DFT results

| Compound | Space group | System | Functional | Peak τ-scaled power factor σS²/τ at room temperature [×10¹⁰ W/(m K² s)] | Peak τ-scaled power factor σS²/τ at 600 K [×10¹⁰ W/(m K² s)] | Peak τ-scaled power factor σS²/τ at 900 K [×10¹⁰ W/(m K² s)] |
|---|---|---|---|---|---|---|
| TbH₂Br | R3̄m | electron transport | DFT-HSE06 | 29 | 66 | 91 |